First-principles data

Within r2SCAN meta-GGA, the (001) surface of CsNiCuP2 in P4/nmm (no spin) is found to have a surface energy σ of 0.3 J/m^2. Within r²SCAN+rVV10, the (011) surface of Zn5In18AlO5N19 in Pm is found to have a surface energy σ of 1.6 J/m^2. Within r2SCAN meta-GGA, a KTa(BO3)2(0001) slab in No. 148 is found to have a surface energy σ of 0.3 J/m^2. The (110) surface of Y2ScIrS6 in P21/c was studied in r2SCAN meta-GGA, where its surface energy σ equals 0.9 J/m^2. The (010) surface of Sr2Si5N8 in Cc was studied in r2SCAN meta-GGA, where its surface energy σ equals 1.8 J/m^2. Within r²SCAN+rVV10, a Hf3C(105) slab in No. 71 is found to have a surface energy σ of 2.3 J/m^2. Within r²SCAN+rVV10, a Ga5P3Se3(110) slab in No. 26 is found to have a surface energy σ of 0.7 J/m^2. Within r2SCAN meta-GGA, a Ca2TiGeO6(01-12) slab in No. 146 is found to have a surface energy σ of 0.9 J/m^2.